First-principles data

formula  space group  case  method  remark  result
Al2AsSb  Cm  substitutional germanium on the antimony site (site 2 of 3), 1 in every 8 substituted  optB88-vdW  -  D(E) averaged from about 0.4 eV below to about 0.4 eV above EF 0.322 states/eV per atom
Ag2ZnCoTeO6  C2  -  r2SCAN+rVV10  -  maximum local spin moment 2.670 μ_B
TaNbW2  P4/mmm  -  PBEsol+DMFT  -  largest paramagnetic-state d-shell local moment at long times 0.049 μ_B; largest instantaneous d-shell moment m_inst 1.702 μ_B; effective mass enhancement 1.016
VMo2TaS8  Pmm2  substitutional niobium on the molybdenum site (site 2 of 2), 1 in every 4 substituted  OFR2  doubtful: it includes the strain energy of another functional's geometry  substitution energy -0.47 eV